Sr2Bi2S5 (space group Pnma) by r2SCAN+rVV10 => shear modulus 21 GPa, Young's modulus 54 GPa
SnGe2As3 (space group C2/m) by r2SCAN+rVV10 => shear modulus 22 GPa, Young's modulus 54 GPa
TiCu6Zn (space group Pmm2) by r2SCAN+rVV10 => shear modulus 53 GPa, Young's modulus 144 GPa
AgTe2 (space group Pa-3) by r2SCAN+rVV10 => shear modulus 17 GPa, Young's modulus 47 GPa
LaPd2Pt3 (space group P6/mmm) by LDA => shear modulus 79 GPa, Young's modulus 210 GPa
Mg15Hf48GeN16 (space group Fmm2) by r²SCAN => shear modulus 80 GPa, Young's modulus 197 GPa
SrLaInO4 (space group Pca21) by r²SCAN => shear modulus 46 GPa, Young's modulus 123 GPa
SmCoGa5 (space group P4/mmm) by r²SCAN => shear modulus 62 GPa, Young's modulus 153 GPa